| compound | symmetry | theory | remark | mixing enthalpy with respect to I4/mmm Ba₃In₂O₆ and I4/mmm Ba₃Al₂O₆ [meV per atom] |
|---|---|---|---|---|
| Ba6Al3InO12 | Amm2 | r²SCAN | doubtful: the cell and its end members may not have kept one structure | 3.839 |